Compound & Space group & System & Theory & Remark & Result \\
\hline
PdNi$_{5}$CoSb & No. 24 & - & PBEsol+DMFT & - & computed VBM–CBM gap 0.00 eV \\
Ni2ZnAl2 & P-3m1 & (0001) surface, 4.9 Å film & HSE06 & doubtful & WF 4.48 eV \\
ZnHg$_{2}$Te$_{3}$ & No. 119 & P$_{\mathrm{Te}}$ (next to 4 Hg), on 1 of 15 sublattice sites & N12 & - & substitution energy E$_{sub}$ 1.17 eV \\
CsCl-type AlIr & - & Ti$_{\mathrm{Al}}$, on 1 of 16 sublattice sites & HSE06 & - & substitution energy E$_{sub}$ 0.32 eV \\